Computed values

* La2Pd6Cu(111) slab in Fm-3m, no. 225: RPBE RPBE E_ads(CO2, molecular) -0.37 eV
* TbNiRhAs2 in P4/nmm, (112) surface: RPBE RPBE E_ads(CO2, molecular) -0.48 eV
* PrNiRhAs2(112) slab in P4/nmm, no. 129: RPBE RPBE E_ads(CO2, molecular) -0.55 eV
* EuNi2As2 in P4/nmm, (100) surface: RPBE RPBE E_ads(CO2, molecular) -0.64 eV
* LaPd6Sn in P4/mmm, (201) surface: RPBE RPBE E_ads(CO2, molecular) -0.73 eV
* LiNi5Sn3 in P6322, (10-10) surface: RPBE RPBE E_ads(CO2, molecular) -0.19 eV
* Mg2Cu3Ga(10-11) slab in R-3m, no. 166: RPBE RPBE E_ads(CO2, molecular) -0.74 eV
* Ac2Pd6Si in R-3m, (10-11) surface: RPBE RPBE E_ads(CO2, molecular) -0.48 eV
* Eu2Pd6Si(10-11) slab in R-3m, no. 166: RPBE RPBE E_ads(CO2, molecular) -0.50 eV